DFT results

Calculations on NaSbSe2 in R-3m with DD-r²SCANH with spin-orbit coupling yield a DD-r2SCANH minimum direct gap minus fundamental gap of 0.18 eV.
Calculations on rhombohedral Al₄Si₄C₇ in R3̄m with DD-r²SCANH yield a DD-r2SCANH minimum direct gap minus fundamental gap of 0.72 eV.
With DD-r²SCANH, we obtain for pseudobrookite MgTi₂O₅ a DD-r2SCANH minimum direct gap minus fundamental gap of 0.05 eV.
Calculations on cubic Th₃Ni₃Sb₄ in I4̄3d with DD-r²SCANH with spin-orbit coupling yield a DD-r2SCANH minimum direct gap minus fundamental gap of 0.18 eV.